{"compound": "orthorhombic AlGaCa2Si2", "space_group": "Imm2", "method": "PBEsol with the coupling to phonons", "Sommerfeld coefficient γ [mJ/(mol K²)]": 12.74}
{"compound": "cubic La3Sb", "space_group": "Pm-3m", "method": "PBEsol with the coupling to phonons", "Sommerfeld coefficient γ [mJ/(mol K²)]": 19.72}
{"compound": "Pd4PtAlI2", "space_group": "I4/mmm", "method": "PBEsol with the coupling to phonons", "Sommerfeld coefficient γ [mJ/(mol K²)]": 6.92}
{"compound": "tetragonal CoThBN", "space_group": "P4/nmm", "method": "PBEsol with the coupling to phonons", "Sommerfeld coefficient γ [mJ/(mol K²)]": 4.53}
{"compound": "trigonal Lu2NH2", "space_group": "P-3m1", "method": "PBEsol with the coupling to phonons", "Sommerfeld coefficient γ [mJ/(mol K²)]": 3.94}
{"compound": "beta-Ti3Au", "space_group": "Pm-3n", "method": "PBEsol with the coupling to phonons", "Sommerfeld coefficient γ [mJ/(mol K²)]": 11.80}
{"compound": "hexagonal scandium monoselenide", "space_group": "P63/mmc", "method": "PBEsol with the coupling to phonons", "Sommerfeld coefficient γ [mJ/(mol K²)]": 4.48}
{"compound": "orthorhombic WNbB2", "space_group": "Amm2", "method": "PBEsol with the coupling to phonons", "Sommerfeld coefficient γ [mJ/(mol K²)]": 5.68}